When an In atom (neighbours O at 2.11, 2.11, 2.13, 2.14 and 2.14 Å; nearest metal Ga at 2.98 Å; 2.37 Å from the defect) at an O vacancy (charge +1; the missing O was bonded to 3 In and 1 Zn; nearest metals In at 2.1 Å, In at 2.3 Å, In at 2.4 Å, Zn at 2.4 Å and Zn at 3.0 Å) in amorphous InGaZnO4 is calculated with LAK on r2SCAN geometries (remark: not checked against measurements; a learned potential made the glass; it may ionize in a larger cell; the isotropic part lacks core polarization; this form is never the stable one in HSE06), the ¹¹⁵In Fermi contact hyperfine coupling is 229 MHz, the principal ¹¹⁵In hyperfine coupling constant of least magnitude is 217 MHz, the principal value of A(¹¹⁵In) with the second-largest magnitude is 218 MHz and the principal ¹¹⁵In hyperfine coupling constant of greatest magnitude is 252 MHz.